Computed values

We ran optB88-vdW on Sn6SiGe3 in Pm (remark: doubtful: it includes the strain energy of another functional's geometry) and found that its E_mix (ref. Sn3Ge2 and Sn3Si2, both Cm) is 1.798 meV/atom.

When Sn3SiGe in Pm is calculated with optB88-vdW (remark: doubtful: it includes the strain energy of another functional's geometry), the E_mix (ref. Sn3Ge2 and Sn3Si2, both Cm) is 1.951 meV/atom.